* yttrium-doped wurtzite Al₀.₇₅Sc₀.₂₅N (8.33% of cation sites), film orientation (0001), biaxial strain -2%, one Al₃₂Sc₁₂Y₄N₄₈ SQS, switching path: uniform, via layered hexagonal: LDA (remark: not checked against measurements) energy barrier to polarisation reversal, ΔEb 374.8 meV per formula unit, relative energy of the reversed state (initial state = 0, dopants not redistributed) 13.8 meV per formula unit
* polar orthorhombic (Pca21) ZrO₂ with Sc on 6.25% of the cation sites and compensating vacancies on 1.56% of the O sites, (001) film with εxx = εyy = +1% in the film plane, one Zr₃₀Sc₂O₆₃ SQS supercell, homogeneous reversal, former spacer layers carrying the polarization afterwards and former polar layers acting as spacers: HSE06 on r²SCAN+rVV10 geometries (remark: not checked against measurements) energy barrier to polarisation reversal, ΔEb 32.9 meV per formula unit
* indium-doped wurtzite Al₀.₈₃Sc₀.₁₇N (2.08% of cation sites), zero external stress, single Al₃₉Sc₈InN₄₈ SQS cell, concerted ferroelectric switching via layered hexagonal geometry: PBEsol (remark: not checked against measurements) energy barrier to polarisation reversal, ΔEb 128.2 meV per formula unit, relative energy of the reversed state (initial state = 0, dopants not redistributed) 1.2 meV per formula unit, switched charge density along c divided by two (Ps) 123.1 μC/cm2
* polar orthorhombic (Pca21) ZrO2, (001) film at -2% biaxial strain, uniform polarization reversal through the tetragonal structure: HSE06 on r²SCAN+rVV10 geometries (remark: not checked against measurements) energy barrier to polarisation reversal, ΔEb 42.7 meV per formula unit
* cation-codoped polar orthorhombic HfO₂ containing Gd (3.12% of cation sites) and Nb (3.12% of cation sites), unstressed, one Hf₃₀GdNbO₆₄ SQS, uniform polarization inversion, SA-type oxygen displacement across the cation planes, Pbcm structure on the path: HSE06 on r²SCAN+rVV10 geometries (remark: not checked against measurements) energy barrier to polarisation reversal, ΔEb 190.9 meV per formula unit
* wurtzite AlN doped with In (25% of all cation sites), with the dopants filling adjacent c-planes in sequence, Al₃₆In₁₂N₄₈ cell relaxed to zero stress, spatially uniform P reversal passing through the layered hexagonal configuration: HSE06 on r²SCAN+rVV10 geometries (remark: not checked against measurements) energy barrier to polarisation reversal, ΔEb 377.3 meV per formula unit
* polar orthorhombic (Pca21) ZrO2 with Cd on 6.25% of the cation sites and compensating vacancies on 3.12% of the O sites, stress-free, one quasi-random Zr30Cd2O62 cell, uniform polarization reversal through the tetragonal structure: LDA (remark: not checked against measurements) energy barrier to polarisation reversal, ΔEb 26.9 meV per formula unit, relative energy of the reversed state (initial state = 0, dopants not redistributed) 22.4 meV per formula unit, switched charge density along c divided by two (Ps) 46.8 μC/cm2
* Pca2₁ Hf₀.₇₅Zr₀.₂₅O₂ with an uncompensated oxygen-vacancy concentration of 3.12% of the O sublattice, cell relaxed to zero stress, single Hf₂₄Zr₈O₆₂ SQS, lowest-energy polarization inversion path found with no imposed uniformity, 32 f.u.: r2SCAN (remark: not checked against measurements; a path that begins at a vacancy wasn't tried) energy barrier to polarisation reversal, ΔEb 59.6 meV per formula unit
* indium-doped wurtzite GaN (33.3% of cation sites), (0001) thin film, +3% epitaxial strain, one Ga₃₂In₁₆N₄₈ SQS supercell, lowest unconstrained path found for ferroelectric switching of 48 f.u.: r2SCAN (remark: not checked against measurements) energy barrier to polarisation reversal, ΔEb 91.0 meV per formula unit
* lanthanum-doped wurtzite Al₀.₆₇Sc₀.₃₃N (8.33% of cation sites), film orientation (0001), biaxial strain +3%, one Al₂₈Sc₁₆La₄N₄₈ SQS, switching path: uniform, via layered hexagonal: HSE06 on r²SCAN+rVV10 geometries (remark: not checked against measurements) energy barrier to polarisation reversal, ΔEb 146.5 meV per formula unit
* polar orthorhombic (Pca21) HfO₂ with Ce on 6.25% of the cation sites, (111) film with εxx = εyy = -2% in the film plane, one Hf₃₀Ce₂O₆₄ SQS supercell, homogeneous reversal, former spacer layers carrying the polarization afterwards and former polar layers acting as spacers: r²SCAN+rVV10 (remark: not checked against measurements) energy barrier to polarisation reversal, ΔEb 54.1 meV per formula unit, relative energy of the reversed state (initial state = 0, dopants not redistributed) 0.0 meV per formula unit, switched charge density along c divided by two (Ps) 54.7 μC/cm2, spontaneous polarization along the film normal 32.6 μC/cm2
* polar orthorhombic (Pca21) ZrO₂ with Cd on 3.12% of the cation sites and compensating vacancies on 1.56% of the O sites, all stresses relaxed to zero, one SQS model Zr₃₁CdO₆₃, homogeneous (not domain-wall) switching with polar and spacer layers swapped: HSE06 on r²SCAN+rVV10 geometries (remark: not checked against measurements) energy barrier to polarisation reversal, ΔEb 39.8 meV per formula unit
* wurtzite AlN with 8.33% Zn and 4.17% V on the cation sublattice, cell relaxed to zero stress, single Al₄₂Zn₄V₂N₄₈ SQS, lowest-energy polarization inversion path found with no imposed uniformity, 48 f.u.: r2SCAN (remark: not checked against measurements) energy barrier to polarisation reversal, ΔEb 84.4 meV per formula unit
* polar orthorhombic (Pca21) ZrO2 with Ti on 6.25% of the cation sites, stress-free, one quasi-random Zr30Ti2O64 cell, lowest unconstrained path found for polarization reversal in 32 formula units: PBEsol (remark: not checked against measurements; the saddle is unconfirmed) energy barrier to polarisation reversal, ΔEb 30.2 meV per formula unit
* lanthanum-doped wurtzite Al₀.₇₅Sc₀.₂₅N (8.33% of cation sites), film orientation (0001), biaxial strain -1%, one Al₃₂Sc₁₂La₄N₄₈ SQS, switching path: uniform, via layered hexagonal: HSE06 on r²SCAN+rVV10 geometries (remark: not checked against measurements) energy barrier to polarisation reversal, ΔEb 402.9 meV per formula unit
* polar orthorhombic (Pca21) HfO2 with Y on 6.25% of the cation sites and Nb on 6.25% of the cation sites, stress-free, one quasi-random Hf28Y2Nb2O64 cell, lowest unconstrained path found for polarization reversal in 32 formula units: r2SCAN (remark: not checked against measurements) energy barrier to polarisation reversal, ΔEb 61.3 meV per formula unit
* polar orthorhombic (Pca21) ZrO2 with Y on 6.25% of the cation sites and Ta on 6.25% of the cation sites, (001) film at -2% biaxial strain, one quasi-random Zr28Y2Ta2O64 cell, uniform polarization reversal with the polar and spacer layers swapping roles: r²SCAN+rVV10 (remark: not checked against measurements) energy barrier to polarisation reversal, ΔEb 40.2 meV per formula unit, relative energy of the reversed state (initial state = 0, dopants not redistributed) -2.0 meV per formula unit, switched charge density along c divided by two (Ps) 59.9 μC/cm2
* calcium-doped wurtzite ZnO (8.33% of cation sites), cell relaxed to zero stress, single Zn₄₄Ca₄O₄₈ SQS, lowest-energy polarization inversion path found with no imposed uniformity, 48 f.u.: LDA (remark: not checked against measurements) energy barrier to polarisation reversal, ΔEb 57.7 meV per formula unit
* polar orthorhombic (Pca21) Hf0.5Zr0.5O2, (111) film at -3% biaxial strain, one quasi-random Hf16Zr16O64 cell, uniform polarization reversal through the tetragonal structure: PBEsol (remark: not checked against measurements; the tetragonal structure is distorted) energy barrier to polarisation reversal, ΔEb 36.1 meV per formula unit, switched charge density along c divided by two (Ps) 60.2 μC/cm2
* polar orthorhombic HfO₂ (space group Pca2₁), (001) film, ε_biax = -2%, homogeneous ferroelectric switching with a tetragonal intermediate structure: r2SCAN (remark: not checked against measurements) energy barrier to polarisation reversal, ΔEb 90.0 meV per formula unit, switched charge density along c divided by two (Ps) 58.7 μC/cm2
* scandium-doped wurtzite AlN (45.8% of cation sites), zero external stress, single Al₂₆Sc₂₂N₄₈ SQS cell, concerted ferroelectric switching via layered hexagonal geometry: r²SCAN+rVV10 (remark: not checked against measurements) energy barrier to polarisation reversal, ΔEb 28.0 meV per formula unit, relative energy of the reversed state (initial state = 0, dopants not redistributed) -2.4 meV per formula unit
* wurtzite GaN with B on 16.7% of the cation sites, (0001) film at -3% biaxial strain, one quasi-random Ga40B8N48 cell, lowest unconstrained path found for polarization reversal in 48 formula units: PBEsol (remark: not checked against measurements) energy barrier to polarisation reversal, ΔEb 115.0 meV per formula unit
* wurtzite GaN with Si on 6.25% of the cation sites and compensating vacancies on 2.08% of the cation sites, stress-free, one quasi-random Ga44Si3N48 cell, lowest unconstrained path found for polarization reversal in 48 formula units: LDA (remark: not checked against measurements) energy barrier to polarisation reversal, ΔEb 98.6 meV per formula unit
* polar orthorhombic (Pca21) Hf₀.₅Zr₀.₅O₂ with Ti on 25% of the cation sites, cell relaxed to zero stress, single Hf₁₂Zr₁₂Ti₈O₆₄ SQS, lowest-energy polarization inversion path found with no imposed uniformity, 32 f.u.: PBEsol (remark: not checked against measurements; the saddle is unconfirmed) energy barrier to polarisation reversal, ΔEb 15.3 meV per formula unit